{"formula": "the gas-phase dissociative ionization e⁻ + SiFI3 → SiI3 + F⁺ + 2 e⁻", "xc": "PBE0-D3(BJ)//ωB97X-D3(BJ)", "remark": "not checked against measurements", "E_th (thermochemical, 0 K) [eV]": 23.30}
{"formula": "dissociative ionization of gas-phase SiH2=NH by electron impact to give H⁺ + SiH2N + 2e⁻", "case": "parent molecule: silanimine", "xc": "ωB97M-V//ωB97X-D3(BJ)", "remark": "not checked against measurements", "E_th (thermochemical, 0 K) [eV]": 18.08}
{"formula": "gas-phase ion-pair formation e⁻ + TeHEt → TeH⁻ + C2H5⁺ + e⁻", "xc": "B2GP-PLYP-D3(BJ)//ωB97X-D3(BJ)", "remark": "not checked against measurements", "E_th (thermochemical, 0 K) [eV]": 8.24}
{"formula": "the gas-phase dissociative electron attachment e⁻ + SiOCl(OH) → SiCl(OH)⁻ + O", "xc": "CCSD(T)//ωB97X-D3(BJ)", "remark": "not checked against measurements", "E_th (thermochemical, 0 K) [eV]": 5.13}